HSE03 run on PbCl2-type ThS2 (Pnma), (001) surface, 17.1 Å film finished: ionization energy = 5.40 eV
PBE+D3 run on magnesium phosphide(11-20) slab (#164), 12.4 Å film finished: ionization energy = 4.29 eV
DFT-PBEsol run on 4H-SiC (P63mc), (10-10) surface, 8.0 Å film, hydrogen-capped finished: ionization energy = 5.01 eV
DFT-PBEsol run on HfSSe (#10), atomically thin sheet, 3 layers finished: ionization energy = 5.72 eV